Calculated properties

We ran DFT-PBEsol on MnCoBi (Pnma) and found that its magnetic moment is 1.46 μB per atom.

We ran r²SCAN+rVV10 on Mg2CuZnO4 (P4/mmm) (on the lattice of Mg2CdZnO4) and found that its magnetic moment is 0.03 μB per atom.

We ran DFT-PBEsol on MnP (Pnma) and found that its magnetic moment is 0.62 μB per atom. In experiments on it, the saturation moment per atom is 0.65 μB (single crystal, 0 K).

When MnCoPt3Pd3 (P-4m2) (on the lattice of MnCoPt3Ni3) is calculated with DFT-PBE, the magnetic moment is 0.89 μB per atom.

We ran DFT-PBE on TaMnSb (Pnma) and found that its magnetic moment is 0.00 μB per atom.

When VMoN2 (P4/mmm) is calculated with WC (remark: doubtful), the magnetic moment is 0.08 μB per atom.

When PtMn3 (Pm-3m) (on the lattice of PtNi3) is calculated with PW91, the magnetic moment is 0.62 μB per atom.

We ran DFT-PBEsol on Ca2TiVO6 (P4/mmm) (on the lattice of Sr2TiVO6) and found that its magnetic moment is 0.06 μB per atom.